DFT results

When a neutral Ga vacancy (site 3 of 3) in Ga5AlP2Sb4 (P1) (24-atom cell, from the pure elements) is calculated with SOGGA11 (remark: doubtful), the defect formation enthalpy ΔH_f is 1.76 eV.
We ran SevenNet-0 (machine-learned potential) on a neutral Au antisite on the Ti site (8-fold site) in ordered TiPdAuIn0.5Al0.5 (#115) (32-atom cell, from the pure elements) and found that its defect formation enthalpy ΔH_f is 1.28 eV.
When a neutral vacancy on the Al sublattice (site 2 of 4) in ordered Ga0.125Al0.875P (#111) (64-atom cell, from the pure elements) is calculated with PET-OMat-S (machine-learned potential), the defect formation enthalpy ΔH_f is 5.03 eV.
We ran DFT (PBEsol) on a neutral vacancy on the Cu sublattice in TiCuAl2 (#1) (36-atom cell, from the pure elements) and found that its defect formation enthalpy ΔH_f is 1.30 eV.
We ran DFT (PBEsol) on a neutral vacancy on the Sc sublattice (site 1 of 3) in YSc5S6 (#12) (36-atom cell, from the pure elements) and found that its defect formation enthalpy ΔH_f is 1.35 eV.
When a neutral C interstitial in Y8CP3Se3 (R-3m) (30-atom cell, from the pure elements) is calculated with DFT-LDA (remark: doubtful: it includes the strain energy of another functional's geometry), the defect formation enthalpy ΔH_f is -0.60 eV.
We ran DFT (r2SCAN) on a neutral Zn antisite on the La site in CaLa2Zn3 (#123) (24-atom cell, from the pure elements) and found that its defect formation enthalpy ΔH_f is 0.92 eV.
We ran MACE-MPA-0 (machine-learned potential) on a neutral vacancy on the Sr sublattice (site 2 of 5) in Sr14CaMg (#123) (32-atom cell, from the pure elements) and found that its defect formation enthalpy ΔH_f is 0.88 eV.
We ran DFT (PBEsol) on a neutral Zr vacancy (next to 5 N and 1 O) in Zr5N5O2 (C2/m) (36-atom cell, from the pure elements) and found that its defect formation enthalpy ΔH_f is 6.82 eV.
We ran DFT (PBEsol) on a neutral Cu antisite on the Sc site in YSc2Cu (#63) (32-atom cell, from the pure elements) and found that its defect formation enthalpy ΔH_f is 0.42 eV.
When a neutral vacancy on the Zr sublattice (site 3 of 3) in Zr2S3 (#163) (40-atom cell, Zr-rich) is calculated with hybrid DFT (HSE06) (remark: doubtful: it includes the strain energy of another functional's geometry), the defect formation enthalpy ΔH_f is 3.00 eV.
When a neutral Sb antisite on the Nb site (site 2 of 5) in TaNb12Sb3 (#47) (32-atom cell, from the pure elements) is calculated with hybrid DFT (HSE06) (remark: doubtful: it includes the strain energy of another functional's geometry), the defect formation enthalpy ΔH_f is 1.87 eV.
When a neutral vacancy on the Cl sublattice (1-fold site) in potassium hexachloroniobate(IV) (#128) (36-atom cell, from the pure elements) is calculated with r2SCAN+D3(BJ)-ATM (remark: doubtful: it includes the strain energy of another functional's geometry), the defect formation enthalpy ΔH_f is 3.34 eV.
We ran r2SCAN+rVV10 on a neutral Se antisite on the Pb site (site 4 of 6) in Pb6SnSe4Te3 (#8) (42-atom cell, from the pure elements) (remark: doubtful: it includes the strain energy of another functional's geometry) and found that its defect formation enthalpy ΔH_f is 2.47 eV.
We ran hybrid DFT (HSE06) on a neutral vacancy on the Si sublattice in Hf2TiSi2 (#127) (30-atom cell, from the pure elements) (remark: doubtful: it includes the strain energy of another functional's geometry) and found that its defect formation enthalpy ΔH_f is 3.81 eV.
When a neutral Ga antisite on the Ge site in YGaGe (#156) (24-atom cell, from the pure elements) is calculated with r2SCAN-L (remark: doubtful: it includes the strain energy of another functional's geometry), the defect formation enthalpy ΔH_f is -0.20 eV.